We ran r²SCAN + transition-state theory with a kT/h prefactor on an O vacancy near the interface of amorphous SiO2 on β-Ga2O3(-201) (1.0 Å into the β-Ga2O3 from interface 1, total charge +1, reaction: H in the O vacancy → the vacancy + H on a nearby anion) (remark: one path at one site in one model; not checked against measurements) and found that its common logarithm of the forward rate coefficient in s⁻¹, with zero-point correction, at 125 °C is -10.9, its common logarithm of the forward rate coefficient in s⁻¹, with zero-point correction, at 400 °C is -0.9, its log10 of the ZPE-corrected reverse rate constant in s⁻¹ at 125 °C is 10.4 and its log10 of the ZPE-corrected reverse rate constant in s⁻¹ at 400 °C is 11.7.

We ran PBEsol (partly with r²SCAN force constants) + T-matrix and Boltzmann transport on Al-site Sb in zinc-blende AlP (#216) (charge q = 0, n_def = 1×10²⁰ cm⁻³) (remark: the same calculation in r2SCAN missed its lab check; from a small supercell, whose images affect the defect strongly; the force constants are rough) and found that its phonon thermal conductivity at 300 K with the defect's mass mismatch but unchanged force constants is 39.1 W/(m·K) and its lattice thermal conductivity κL at 300 K including only the force-constant perturbation of the defect is 32.4 W/(m·K).

When the reaction MoO2Cl2 → MoO2Cl* + Cl* at a full inhibitor layer of ethanol (bound by EtOH → C2H5O* + ½ H2; 4.7 per nm²) on bare Cu(111) (1.48 nm² cell, gas at 10 Pa) is calculated with transition-state theory on rev-vdW-DF2//r²SCAN+rVV10 (remark: not checked against measurements; the product can fall back, so it assumes a further step that takes 1 s; with estimated vibrations), the log10 of the net rate per site in s⁻¹ at 250 °C, ignoring competing reactions is 1.6, the log10 of the net rate per site in s⁻¹ at 400 °C, ignoring competing reactions is -1.5 and the log10 of the net rate per site in s⁻¹ at 550 °C, ignoring competing reactions is -3.6.

When the fragmentation of adsorbed HN(CH3)2 into adsorbed N(CH3)2 and one hydrogen adatom on the Si-terminated (112) face of tetragonal MoSi2 with silicon predeposited at an areal density of 14.5 atoms/nm² (in-plane cell area 1.24 nm²) is calculated with r²SCAN+rVV10//rev-vdW-DF2 (remark: not checked against measurements; the surface itself rearranges; the layer rearranges into a higher form than its reference, and a lower one may exist; the layer is metastable), the energy of reaction with all species adsorbed separately is -0.57 eV.

We ran r²SCAN on the N_O defect in a-In-Ga-Zn-O with a cation ratio of In:Ga:Zn = 5:1:3 (oxygen site, original nearest neighbors: Zn 1.99 Å, In 2.05 Å, In 2.09 Å) (remark: a learned potential made the glass; not checked against measurements, and a related check on crystals missed; one site in one model; in a larger cell the conduction band may take its electrons) and found that its O vacancy filling energy relative to ½N2 (q = 0 empty, q = -1 filled, EF at the CBM, negative if exothermic) is 1.79 eV and its O vacancy filling energy relative to ½N2 (q = +2 empty, q = -1 filled, EF at the CBM, negative if exothermic) is 2.24 eV.

When the reaction Ru(tmm)(CO)3 → C7H5O3Ru* + H* (by C-H scission; Ru(tmm)(CO)3 = tricarbonyl(trimethylenemethane)ruthenium) at a full inhibitor layer of butanethiol (bound by BuSH → C4H9S* + ½ H2; 5.7 per nm²), less one molecule per cell, on pristine Ru(0001) (at a gas pressure of 10 Pa, in a 1.57 nm² simulation cell) is calculated with transition-state theory on r²SCAN+rVV10 (remark: not checked against measurements; an unconfirmed saddle; with estimated vibrations), the activation energy for reaction out of the adsorbed state from the Arrhenius equation at 250 °C is 0.93 eV, the log10(ν / s⁻¹) of the reaction out of the adsorbed state at 250 °C is 12.5, the log10(k/s⁻¹) from the adsorbed state at 250 °C is 3.5, the log10 of the back-reaction rate constant in s⁻¹ at 250 °C is 4.9 and the log10 of the reaction probability per surface collision at 250 °C is -10.2.

We ran r²SCAN+rVV10 on monoclinic Hf0.5Zr0.5O2, space group P21/c, with Sc on 6.25% and W on 3.12% of cation sites (cell and ions relaxed to zero stress, single Zr15Hf14Sc2WO64 SQS cell) (remark: not checked against measurements) and found that its shortest pseudocubic lattice parameter is 5.101 angstrom, its intermediate pseudocubic lattice parameter is 5.198 angstrom and its longest edge of the pseudocubic cell is 5.268 angstrom.

When the reaction Ni(EtCp)* → Ni(cyclo[C(CHCH3)CHCHCHCH])* + H* on Al/Ni-terminated NiAl(110) is calculated with r²SCAN+rVV10//rev-vdW-DF2 (remark: this method puts whole depositions too far uphill), the energy of reaction with all species adsorbed separately is 0.63 eV.